Q: What does HSE06 give for VO2 [C2/c]?
A: The largest magnitude of the magnetisation integrated over one V-centred atomic sphere is 0.78 μB.

Task: estimate the HSE06 result for C$_{18}$H$_{24}$CuN$_{6}$O$_{10}$ [P-1, no. 2].
Answer: largest magnitude of the magnetisation integrated over one Cu-centred atomic sphere 0.77 μB

Q: What does HSE06 give for CsMn$_{2}$Br$_{6}$ [C2/m, no. 12]?
A: The largest magnitude of the magnetisation integrated over one Mn-centred atomic sphere is 4.32 μB.

Task: estimate the HSE06 result for NaSr$_{3}$MoO$_{6}$ [C2/c, no. 15].
Answer: largest magnitude of the magnetisation integrated over one Mo-centred atomic sphere 0.51 μB

Q: What does HSE06 give for C$_{30}$H$_{24}$Cl$_{2}$CuN$_{4}$O$_{2}$ [P-1, no. 2]?
A: The largest magnitude of the magnetisation integrated over one Cu-centred atomic sphere is 0.67 μB.

Q: What does HSE06 give for LiWMoO$_{3}$(PO$_{4}$)$_{2}$ [Cm, no. 8]?
A: The largest magnitude of the magnetisation integrated over one Mo-centred atomic sphere is 0.40 μB.

Task: estimate the HSE06 result for Y$_{7}$PtBr$_{12}$ [R-3, no. 148].
Answer: largest magnitude of the magnetisation integrated over one Y-centred atomic sphere 0.31 μB

Task: estimate the HSE06 result for Mg3Ni3MnO8 [R-3m].
Answer: largest magnitude of the magnetisation integrated over one Mn-centred atomic sphere 2.68 μB, largest magnitude of the magnetisation integrated over one Ni-centred atomic sphere 1.71 μB and largest magnitude of the magnetisation integrated over one O-centred atomic sphere 0.12 μB

Task: estimate the HSE06 result for O [P42/mnm].
Answer: largest magnitude of the magnetisation integrated over one O-centred atomic sphere 0.56 μB

Task: estimate the HSE06 result for CeScCl$_{5}$ [P2$_{1}$/m, no. 11].
Answer: largest magnitude of the magnetisation integrated over one Ce-centred atomic sphere 1.10 μB and largest magnitude of the magnetisation integrated over one Sc-centred atomic sphere 0.39 μB

Q: What does HSE06 give for CdUF$_{6}$ [Fm-3m, no. 225]?
A: The largest magnitude of the magnetisation integrated over one U-centred atomic sphere is 1.67 μB.

Task: estimate the HSE06 result for PdGeIrO$_{6}$ [P-31c, no. 163].
Answer: largest magnitude of the magnetisation integrated over one Ir-centred atomic sphere 0.55 μB and largest magnitude of the magnetisation integrated over one Pd-centred atomic sphere 0.18 μB